Calculated properties

r2SCAN on HSE06 geometries run on zircon-type HfSiO₄, Al–B defect pair (Al_Si–B_Si), charge -1, spin 1/2, about Cs symmetry, nucleus: Si with 4 O at 1.63 to 1.64 Å, 4.15 Å from the atom with the most spin (remark: the isotropic part lacks core polarization) finished: ²⁹Si a_iso = 0.81 MHz, anisotropic HF interaction constant b for ²⁹Si (defined by A∥ = a + 2b) = -0.16 MHz
PBEsol on HSE06 geometries run on diamond cubic Si, interstitial Be atom, charge +1, spin 1/2, about D3d symmetry, nucleus: Si with 4 Si at 2.35 to 2.36 Å, 3.56 Å from the atom with the most spin, mean of 6 alike (remark: the isotropic part lacks core polarization) finished: ²⁹Si a_iso = -23.7 MHz, anisotropic HF interaction constant b for ²⁹Si (defined by A∥ = a + 2b) = -1.39 MHz
DFT-HSE06 run on 4H-SiC (P6₃mc), N–S defect pair (N_C–S_C), 4H polytype, charge 0, spin 1/2, on the hexagonal site of C and the quasi-cubic site of C, about Cs symmetry, nucleus: Si with 4 C at 1.88 to 1.90 Å, 2.75 Å from the atom with the most spin, mean of 2 alike (remark: probably depends on the cell's size; the isotropic part lacks core polarization) finished: ²⁹Si a_iso = -10.4 MHz, anisotropic HF interaction constant b for ²⁹Si (defined by A∥ = a + 2b) = -1.96 MHz
r2SCAN on HSE06 geometries run on β-Si₃N₄ (P6₃/m), Hf–Si defect pair (Hf_Si–Si_N), charge -2, spin 1/2, on the N site with 3 Si at a mean 1.74 Å, about C1 symmetry, nucleus: Si with 3 N at 1.75 to 1.87 Å and 1 Si at 2.46 Å, 2.46 Å from the atom with the most spin (remark: the isotropic part lacks core polarization) finished: ²⁹Si a_iso = 5.93 MHz, anisotropic HF interaction constant b for ²⁹Si (defined by A∥ = a + 2b) = -1.25 MHz
r2SCAN on HSE06 geometries run on zinc-blende SiGe (F-43m), Pt on Si's site, an ordered alloy, charge +1, spin 1/2, about C3v symmetry, nucleus: Si with 4 Ge at 2.39 to 2.41 Å, 4.02 Å from the atom with the most spin, mean of 3 alike (remark: sensitive to the k-mesh; the isotropic part lacks core polarization) finished: ²⁹Si a_iso = -29.9 MHz, anisotropic HF interaction constant b for ²⁹Si (defined by A∥ = a + 2b) = -5.07 MHz
DFT-HSE06 run on α-quartz SiO₂, Re-on-Si substitution, charge +2, spin 1/2, about C2 symmetry, nucleus: Si with 4 O at 1.58 to 1.73 Å, 3.28 Å from the atom with the most spin, mean of 2 alike (remark: the isotropic part lacks core polarization) finished: ²⁹Si a_iso = -4.70 MHz, anisotropic HF interaction constant b for ²⁹Si (defined by A∥ = a + 2b) = -1.01 MHz
DD-PBE0 on HSE06 geometries run on corundum (Al₂O₃), Ga–Si defect pair (Ga_Al–Si_Al), charge 0, spin 1/2, about C3 symmetry, nucleus: Si with 6 O at 1.81 to 1.82 Å, part of the defect, 2.9 Å from the atom with the most spin (remark: this charge is never the stable one; the isotropic part lacks core polarization) finished: ²⁹Si a_iso = 3.50 MHz, anisotropic HF interaction constant b for ²⁹Si (defined by A∥ = a + 2b) = -0.48 MHz
PBEsol on HSE06 geometries run on HfO2 (Pca21), F on O's site next to Si on Hf's site, charge 0, spin 1/2, on the O site with 3 Hf at a mean 2.10 Å, about C1 symmetry, nucleus: Si with 3 O at 1.69 to 1.72 Å, part of the defect and with the most spin (remark: this charge is never the stable one; the electron may be partly the host's own; the isotropic part lacks core polarization) finished: ²⁹Si a_iso = -1610 MHz, anisotropic HF interaction constant b for ²⁹Si (defined by A∥ = a + 2b) = -51.3 MHz
DFT-HSE06 run on ZrSiO₄ (I4₁/amd), N–N defect pair (N_O–N_O), charge -1, spin 1/2, about C1 symmetry, nucleus: Si with 3 O at 1.62 to 1.63 Å and 1 N at 1.71 Å, 1.71 Å from the atom with the most spin (remark: this charge is never the stable one; the isotropic part lacks core polarization) finished: ²⁹Si a_iso = 31.3 MHz, anisotropic HF interaction constant b for ²⁹Si (defined by A∥ = a + 2b) = 1.07 MHz
r2SCAN on HSE06 geometries run on Si₂N₂O (Cmc2₁), Bi-on-Si substitution, charge 0, spin 1/2, about C1 symmetry, nucleus: Si with 1 O at 1.61 Å and 3 N at 1.68 to 1.75 Å, 4.83 Å from the atom with the most spin (remark: the isotropic part lacks core polarization) finished: ²⁹Si a_iso = 7.33 MHz, anisotropic HF interaction constant b for ²⁹Si (defined by A∥ = a + 2b) = -1.32 MHz